Calculated properties

Calculations on the (101) surface of AlF3 in P4/nmm with DFT (r2SCAN) yield an ionization energy of 9.4 eV.